First-principles data

PBE+D3(BJ) predicts that Ge2CO2 (space group I-4m2) (-2.4% biaxial strain in the (001) plane, other dimensions held) has a mean nearest-neighbour (NN) spacing of 1.828 Å, a shortest O–neighbor distance in the first coordination shell of 1.805 Å and a longest O bond length in the first coordination shell of 1.805 Å.
PBE predicts that Mg2TiGeO6 (space group R3) (+1% biaxial strain in the (0001) plane, other dimensions held) has a mean nearest-neighbour (NN) spacing of 1.929 Å, a shortest Mg–neighbor distance in the first coordination shell of 2.071 Å and a longest Mg bond length in the first coordination shell of 2.213 Å.
PBE gives a sheet of NbSSe (in-plane ε_xx = ε_yy = -0.5%) a mean nearest-neighbour (NN) spacing of 2.521 Å, a thickness between the outermost atoms of 3.244 Å, a shortest Nb–neighbor distance in the first coordination shell of 2.472 Å and a longest Nb bond length in the first coordination shell of 2.618 Å.
PBEsol gives Zn2SrBaO2S2 (space group Amm2) ((001) biaxial strain, ε_∥ = -2.25%, ε_⊥ = 0) a mean nearest-neighbour (NN) spacing of 2.221 Å, a shortest O–neighbor distance in the first coordination shell of 1.957 Å and a longest O bond length in the first coordination shell of 1.962 Å.
PBEsol gives Co5Ge2Si3 (space group C2/m) ((001) biaxial strain, ε_∥ = +1.5%, ε_⊥ = 0) a mean nearest-neighbour (NN) spacing of 2.356 Å, a shortest Ge–neighbor distance in the first coordination shell of 2.333 Å and a longest Ge bond length in the first coordination shell of 2.747 Å.
PBE+D3(BJ) predicts that Ga8Se5S3 (space group P3m1) (-4.5% biaxial strain in the (0001) plane, other dimensions held) has a mean nearest-neighbour (NN) spacing of 2.377 Å, a shortest Ga–neighbor distance in the first coordination shell of 2.323 Å and a longest Ga bond length in the first coordination shell of 2.433 Å.
PBE gives Ru2CaSrO6 (space group I-42m) ((100) biaxial strain, ε_∥ = +3%, ε_⊥ = 0) a mean nearest-neighbour (NN) spacing of 2.138 Å, a shortest Ru–neighbor distance in the first coordination shell of 2.024 Å and a longest Ru bond length in the first coordination shell of 2.061 Å.
PBE gives RbCsCl2 (space group P4/mmm) ((001) biaxial strain, ε_∥ = +2%, ε_⊥ = 0) a mean nearest-neighbour (NN) spacing of 3.582 Å, a shortest Cl–neighbor distance in the first coordination shell of 3.560 Å and a longest Cl bond length in the first coordination shell of 4.263 Å.